DFT results

HSE gives interstitial H in a TiN(001)/m-HfO2(010)/TiN(001) stack with an excess of 7.5 O per nm² (2.1 Å from the outermost electrode layer at interface 1, areal density 9.4×10¹³ cm⁻²) (remark: one site in one model; only its sign was checked against measurements) an electron barrier shift (positive for an increase in effective work function) of -0.01 eV.
LAK gives substitutional Mg_Al in the a-Al2O3-based stack between Mo(110) electrodes, O excess 6.2 nm⁻² (at interface 1, 2.5 Å from the electrode's outer plane, bonded to 5 O, 8.9×10¹³ per cm²) (remark: one site in one model; only its sign was checked against measurements) an electron barrier shift (positive for an increase in effective work function) of 0.33 eV.
LAK predicts that Mg_Zr in a stack of (010)-oriented m-ZrO2 between (001)-oriented TiN electrodes with an O excess of 5.5 nm⁻² (7-fold O-coordinated site in m-ZrO2, 3.2 Å from the electrode's outermost plane at interface 1, 9.2×10¹³ cm⁻²) (remark: one site in one model; only its sign was checked against measurements) has an electron barrier shift (positive for an increase in effective work function) of 0.20 eV.
LAK gives N at the position of one O atom in amorphous Al2O3 between W(110) electrodes (site coordinated to 1 Al and 3 W, 1.4 Å from the electrode's surface plane at interface 1, 8.8×10¹³ cm⁻²) (remark: one site in one model; only its sign was checked against measurements) an electron barrier shift (positive for an increase in effective work function) of 0.08 eV.
GGA-PBEsol predicts that O interstitial in a metal–insulator–metal stack of amorphous HfO2 with W(110) electrodes (2.2 Å from the outermost electrode layer at interface 2, areal density 8.8×10¹³ cm⁻²) (remark: one site in one model; includes another atom's leaving its site; includes a wider rearrangement of the stack; another form of the defect shifts it differently; only its sign was checked against measurements) has an electron barrier shift (positive for an increase in effective work function) of 0.10 eV.
HSE gives the N vacancy in TiN(001)/a-Al2O3/TiN(001) (electrode surface layer at interface 1, local coordination 1×Al + 5×Ti, areal concentration 8.6×10¹³ cm⁻²) (remark: one site in one model; only its sign was checked against measurements) an electron barrier shift (positive for an increase in effective work function) of -0.03 eV.
GGA-PBEsol gives the Hf site occupied by La in a stack of amorphous HfO2 between two Ti3AlC(001) contacts (site coordinated to 1 Al and 5 O, 2.7 Å from the electrode's surface plane at interface 1, 7.2×10¹³ cm⁻²) (remark: one site in one model; the oxide holds a little charge at the Fermi level; only its sign was checked against measurements) an electron barrier shift (positive for an increase in effective work function) of 0.10 eV.
r²SCAN predicts that interstitial Cl in a stack of amorphous SiO2 between Ru(0001) electrodes with 1.1 more O per nm² (1.9 Å from the electrode's outer plane at interface 1, 10.5×10¹³ per cm²) (remark: one site in one model; only its sign was checked against measurements) has an electron barrier shift (positive for an increase in effective work function) of -0.04 eV.
r²SCAN predicts that an O vacancy in a stack of amorphous SiO2 sandwiched between W(110) electrodes, with an excess of 1.8 O per nm² (site coordinated to 1 Si and 2 W, 1.7 Å from the electrode's surface plane at interface 2, 8.8×10¹³ cm⁻²) (remark: one site in one model; includes a wider rearrangement of the stack; only its sign was checked against measurements) has an electron barrier shift (positive for an increase in effective work function) of 0.09 eV.
LAK gives a Ta vacancy in a stack of amorphous HfO2 between TaN(001) electrodes (electrode surface layer at interface 1, local coordination 5×N + 1×O, areal concentration 8.0×10¹³ cm⁻²) (remark: one site in one model; the oxide holds a little charge at the Fermi level; only its sign was checked against measurements) an electron barrier shift (positive for an increase in effective work function) of 0.11 eV.
LAK predicts that interstitial H in a stack of orthorhombic Hf0.5Zr0.5O2 between TiN(111) electrodes (1.8 Å from the outermost electrode layer at interface 2, areal density 6.3×10¹³ cm⁻²) (remark: one site in one model; the oxide holds a little charge at the Fermi level; only its sign was checked against measurements) has an electron barrier shift (positive for an increase in effective work function) of 0.04 eV.
HSE predicts that Si on Zr's site in a stack of orthorhombic Hf0.5Zr0.5O2 between W(001) electrodes with 6.0 more O per nm² (7-fold O-coordinated site in o-Hf0.5Zr0.5O2, 3.5 Å from the outer electrode plane at interface 1, 7.5×10¹³ cm⁻²) (remark: one site in one model; the defect moves or rebonds away from this site; includes a wider rearrangement of the stack; another form of the defect shifts it differently; only its sign was checked against measurements) has an electron barrier shift (positive for an increase in effective work function) of -0.34 eV.
r²SCAN gives H replacing O in the Mo(110) / a-SiO2 / Mo(110) stack with 1.8 O atoms per nm² in excess (site coordinated to 2 Mo and 1 Si, 1.1 Å from the electrode's surface plane at interface 1, 8.9×10¹³ cm⁻²) (remark: one site in one model; the defect moves or rebonds away from this site; includes a wider rearrangement of the stack; only its sign was checked against measurements) an electron barrier shift (positive for an increase in effective work function) of 0.16 eV.
r²SCAN gives O-substituted N site in an a-Ta2O5 stack with TiN(001) electrodes on both sides and 5.2 more O per square nanometre (electrode surface layer at interface 1, local coordination 5×Ti, areal concentration 8.6×10¹³ cm⁻²) (remark: one site in one model; only its sign was checked against measurements) an electron barrier shift (positive for an increase in effective work function) of -0.01 eV.
GGA-PBEsol gives an N vacancy in a stack of amorphous HfO2 and amorphous SiO2 between TiN(001) electrodes with 1.7 more O per nm² (in the electrode's outer plane at interface 1 (with the amorphous HfO2), at a site bonded to 5 Ti, 8.6×10¹³ per cm²) (remark: one site in one model; only its sign was checked against measurements) an electron barrier shift (positive for an increase in effective work function) of -0.07 eV.
LAK gives Si on Hf's site in a stack of monoclinic HfO2(010) between Pt(111) electrodes (7-fold O-coordinated site in m-HfO2, 3.2 Å from the electrode's outermost plane at interface 1, 9.4×10¹³ cm⁻²) (remark: one site in one model; the defect moves or rebonds away from this site; run without spin; only its sign was checked against measurements) an electron barrier shift (positive for an increase in effective work function) of -0.13 eV.
LAK gives interstitial H in a stack of amorphous SiO2 between TiN(001) electrodes with 1.7 more O per nm² (2.0 Å from the electrode's outer plane at interface 1, 8.6×10¹³ per cm²) (remark: one site in one model; only its sign was checked against measurements) an electron barrier shift (positive for an increase in effective work function) of 0.26 eV.